Calculated properties

| Crystal | Symmetry | Case | Method | Remark | Result | experimental value |
|---|---|---|---|---|---|---|
| BaPtAs2O8 | P-3, No. 147 | - | DD-r²SCANH | - | calculated largest gap near EF 5.010 eV; calculated E_LUMO − E_HOMO 5.010 eV | - |
| rock-salt PbSe | Fm-3m | Hf substituting for Pb, 1 in 16 | HSE | - | calculated largest gap near EF 1.115 eV; calculated E_LUMO − E_HOMO 0.000 eV | undoped PbSe (Fm-3m): band gap 0.27 eV (approximate) |
| Cd2HgZnTe4 | Pm | neutral Te vacancy (next to 3 Cd and 1 Zn), 32-atom cell | DSH | - | calculated largest gap near EF 1.792 eV; calculated E_LUMO − E_HOMO 1.792 eV | - |
| BeAg2SiSe4 | I-4, No. 82 | Te substituting for Se (Te_{Se}), 1/16 substitution | SCAN+rVV10 | - | calculated largest gap near EF 1.694 eV; calculated E_LUMO − E_HOMO 1.694 eV | - |
| CdAs2 | I4122, No. 98 | Co substituting for As (Co_{As}), 1/16 substitution | HSE | - | calculated largest gap near EF 0.866 eV; calculated E_LUMO − E_HOMO 0.866 eV | undoped CdAs2 (I4122): band gap 1.0 eV (298 K) |
| AgBC4N4 | P-43m, No. 215 | - | GGA-PBEsol | - | calculated largest gap near EF 4.189 eV; calculated E_LUMO − E_HOMO 4.189 eV | - |
| SnSb2Te4 | R-3m, No. 166 | - | revPBE0 | - | calculated largest gap near EF 1.066 eV; calculated E_LUMO − E_HOMO 1.066 eV | - |
| hexagonal GeSb4Te7 | P-3m1 | W substituting for Sb (site 2 of 2), 1 in 16 | r²SCAN | - | calculated largest gap near EF 0.271 eV; calculated E_LUMO − E_HOMO 0.271 eV | GeSb4Te7 (amorphous): optical gap 0.5 eV (film, optical transmission) |
| ordered PbS0.75Te0.25 | Cmmm, No. 65 | Br substituting for S (Br_{S}) (site 2 of 2), 1/12 substitution | SCAN | - | calculated largest gap near EF 0.515 eV; calculated E_LUMO − E_HOMO 0.000 eV | - |
| InSb | - | Mo substituting for In (Mo_{In}), 1/16 substitution | r²SCAN0 | doubtful: the k-mesh, or the interpolation on it, may be too coarse | calculated largest gap near EF 0.707 eV; calculated E_LUMO − E_HOMO 0.707 eV; net magnetic moment of the simulation cell (spin only) 3 μB; max. atomic spin moment ms 2.014 μB | undoped InSb (zincblende, F-43m): band gap 0.17 eV (300 K) |
| KAlC2O6 | R-3, No. 148 | N substituting for O (N_{O}), 16.7% N doping | r²SCAN+D4 | doubtful | calculated largest gap near EF 2.242 eV | - |
| Mg2Cd2ZnTe5 | Cm, No. 8 | - | HSE | - | calculated largest gap near EF 1.957 eV; calculated E_LUMO − E_HOMO 1.957 eV | - |